Computed values

| Crystal | Symmetry | Case | Functional | Result | experiment |
|---|---|---|---|---|---|
| CsTi4Ru4Os6Al4As2 | I4/mmm | - | r2SCAN | ΔE_f -0.6 eV/atom | - |
| SnS | P213 | (201) surface | r2SCAN+rVV10 | specific surface energy 0.5 J/m2 | - |
| LiNb₂S₄ | R3̄m | - | optB86b-vdW | mean atomic volume 17 A^3/atom | - |
| Al₂Si₂O₇ | C2/c | - | r2SCAN | volumetric mass density 3.19 g cm⁻³; formation energy ΔE_cp relative to the most competing phases 8 meV per atom; cohesive energy 6.46 eV/atom | Al2Si2O7 (metakaolinite): density 2.6 g/cm³ (298 K) |